r2SCAN+rVV10 run on Tl3In3SnBr8 [#166] finished: average volume of thallium atoms by Bader partitioning = 33.0 Å3, average volume of indium atoms by Bader partitioning = 31.8 Å3, average volume of tin atoms by Bader partitioning = 23.9 Å3, average volume of bromine atoms by Bader partitioning = 39.2 Å3
r²SCAN run on CePd6Bi [P4/mmm] finished: average volume of cerium atoms by Bader partitioning = 16.6 Å3, average volume of palladium atoms by Bader partitioning = 17.2 Å3, average volume of bismuth atoms by Bader partitioning = 19.6 Å3
r2SCAN+U+rVV10 run on CoCrCl6 [C2] finished: average volume of cobalt atoms by Bader partitioning = 8.6 Å3, average volume of chromium atoms by Bader partitioning = 9.0 Å3, average volume of chlorine atoms by Bader partitioning = 25.5 Å3
r2SCAN+rVV10 run on C9H9Cl2NO [#2] finished: average volume of carbon atoms by Bader partitioning = 9.6 Å3, average volume of hydrogen atoms by Bader partitioning = 6.3 Å3, average volume of oxygen atoms by Bader partitioning = 17.5 Å3, average volume of nitrogen atoms by Bader partitioning = 11.2 Å3, average volume of chlorine atoms by Bader partitioning = 30.1 Å3
r²SCAN run on Hf5Nb [P-62m] finished: average volume of hafnium atoms by Bader partitioning = 20.8 Å3, average volume of niobium atoms by Bader partitioning = 26.0 Å3
r2SCAN+rVV10 run on C10H6OS2 [#19] finished: average volume of carbon atoms by Bader partitioning = 11.2 Å3, average volume of hydrogen atoms by Bader partitioning = 6.5 Å3, average volume of oxygen atoms by Bader partitioning = 13.6 Å3, average volume of sulfur atoms by Bader partitioning = 26.2 Å3
r²SCAN run on Zr3Fe4Sn4 [#62] finished: average volume of zirconium atoms by Bader partitioning = 15.7 Å3, average volume of iron atoms by Bader partitioning = 14.7 Å3, average volume of tin atoms by Bader partitioning = 23.3 Å3
r²SCAN run on NiCuSn4 [#123] finished: average volume of nickel atoms by Bader partitioning = 15.3 Å3, average volume of copper atoms by Bader partitioning = 15.5 Å3, average volume of tin atoms by Bader partitioning = 23.9 Å3